- BaPd<sub>4</sub>BiP<sub>2</sub> (P4/mmm, No. 123): r²SCAN interband ε<sub>2</sub> at 0.5 eV 31, interband ε<sub>2</sub> at 0.75 eV 19, interband ε<sub>2</sub> at 1 eV 18, interband ε<sub>2</sub> at 1.25 eV 24, interband ε<sub>2</sub> at 1.5 eV 25, interband ε<sub>2</sub> at 2 eV 12
- Sr<sub>2</sub>In<sub>3</sub>Sn<sub>2</sub> (C2/m, No. 12): r²SCAN average Sr Bader charge 1.34 e, average In Bader charge -0.27 e, average Sn Bader charge -0.94 e
- Sc<sub>6</sub>Sb<sub>2</sub>Te<sub>3</sub>Se (C2/m, No. 12): r²SCAN shortest Sc–Se bond length 2.68 angstrom, shortest Sc–Sb bond length 2.87 angstrom, shortest Sc–Te bond length 2.93 angstrom
- C3H7ClOSn (P21/c, monoclinic), Sn-119 Mossbauer data: r2SCAN+rVV10 δ(Sn) relative to CaSnO<sub>3</sub> or SnO<sub>2</sub> 3.30 mm/s, Mössbauer quadrupole splitting of tin 2.00 mm/s, EFG V<sub>zz</sub> (Sn) -23.8 ×10²¹ V/m², tin electric field gradient (EFG) asymmetry parameter 0.26
- KNaTiO<sub>3</sub> (C2/c, No. 15): HSE06 calculated bandgap energy 5.44 eV
- Ca2LaZn2Si2 (R-3m): r2SCAN+rVV10 stiffness matrix element C<sub>11</sub> 137 GPa, stiffness matrix element C<sub>12</sub> 24.0 GPa, stiffness matrix element C<sub>13</sub> 16.8 GPa, stiffness matrix element C<sub>33</sub> 65.4 GPa, stiffness matrix element C<sub>44</sub> 14.7 GPa, stiffness matrix element C<sub>14</sub> 4.6 GPa
- ZnSb<sub>2</sub>O<sub>4</sub> (P4<sub>2</sub>/mbc, No. 135): HSE06 calculated bandgap energy 3.63 eV
- MgGa (I4<sub>1</sub>/a, No. 88): r²SCAN average Mg Bader charge 1.51 e, average Ga Bader charge -1.51 e
- BiMgFeO<sub>5</sub> (P2<sub>1</sub>/c, No. 14): r2SCAN+U shifted to the HSE06 gap long-wavelength limit of the optical refractive index n<sub>∞</sub> 2.07, ε<sub>∞</sub> 4.29, real part of the complex refractive index at 589 nm 2.21, birefringence in the long-wavelength limit 0.205, 589 nm birefringence 0.246, direct-transition absorption onset at α = 1 × 10⁴ cm⁻¹ 2.60 eV
- Ba<sub>3</sub>Cu<sub>4</sub>Si<sub>2</sub> (C2/m, No. 12): r²SCAN density of electronic states at ε<sub>F</sub> 0.42 per eV per atom
- Hf<sub>2</sub>BCl<sub>2</sub> (R-3m, No. 166): r2SCAN+rVV10 interband ε<sub>2</sub> at 3 eV 2.3, interband ε<sub>2</sub> at 5 eV 4.4
- KNaTiBr<sub>6</sub> (P312, No. 149): r2SCAN+rVV10 K 3p electron count per atom (filled states) 6.0, centroid of the occupied K 3p PDOS (E<sub>VBM</sub> = 0) -11.87 eV, Ti 3d electron count per atom (filled states) 2.5, Br 4p electron count per atom (filled states) 5.5, centroid of the occupied Br 4p PDOS (E<sub>VBM</sub> = 0) -1.31 eV